DFT results

Cu4Te4Ti (I-42m)
functional: r2SCAN meta-GGA
largest linear electro-optic coefficient: 4.04 pm/V
max. electro-optic FOM (n³r): 164 pm/V
maximum electro-optic figure of merit n³r/ε (ε along the field): 13.0 pm/V

N3ScW (R3c)
functional: r2SCAN meta-GGA
largest linear electro-optic coefficient: 14.0 pm/V
max. electro-optic FOM (n³r): 442 pm/V
maximum electro-optic figure of merit n³r/ε (ε along the field): 16.2 pm/V

Ag5BiF8 (I-4m2)
functional: r2SCAN meta-GGA
largest linear electro-optic coefficient: 0.56 pm/V
max. electro-optic FOM (n³r): 4.14 pm/V
maximum electro-optic figure of merit n³r/ε (ε along the field): 0.35 pm/V

ordered Sn0.75Ge0.25Se (Pm)
functional: r2SCAN and r2SCAN+rVV10
largest linear electro-optic coefficient: 3.68 pm/V
max. electro-optic FOM (n³r): 203 pm/V
maximum electro-optic figure of merit n³r/ε (ε along the field): 7.25 pm/V